DFT results

- intermetallic Nb4W3Mo4, film, in (110) orientation,, about 9 Å thick (on the ordered crystal's own axes), with Co for the outermost W: PBEsol mean NN distance 2.594 Å, z_max − z_min of the atomic positions 7.957 Å, nearest-neighbor distance between a substituted site and the rest of the film 2.430 Å
- intermetallic Cu2Al (space group I4_1/amd), (001) face, 5.6 Å film: HISS calculated band gap 0.00 eV
- intermetallic Mg2ScPd2 (space group P-3m1), zinc atom occupying a magnesium lattice site, 1 in 12: HSE06 ΔE_sub 0.16 eV
- titanium niobium molybdenum carbide (Ti4NbMo3C4) (space group R3m), neutral hydrogen interstitial defect, 24-atom cell, from the pure elements: LDA (remark: doubtful: it includes the strain energy of another functional's geometry) formation enthalpy -1.13 eV
- gallium aluminum phosphide (Ga3AlP4) (space group I-42m), selenium atom occupying a phosphorus lattice site, 1 in 16: revTPSS (remark: doubtful: it includes the strain energy of another functional's geometry) ΔE_sub 0.68 eV
- cadmium zinc sulfide (Cd2Zn3S5) (space group C2), (100) face, 4.4 Å film: r2SCAN ionisation energy 6.39 eV
- Ba2MgAsSb, (100) film, about 10 Å thick (on the ordered crystal's own axes), with Ca for the outermost Ba: HSE06 calculated minimum direct band gap 1.387 eV
- Ca2PtPd3Si4 (space group P-4m2), neutral Ca-on-Pd antisite (4-fold site), 40-atom cell, from the pure elements: r2SCAN formation enthalpy 1.85 eV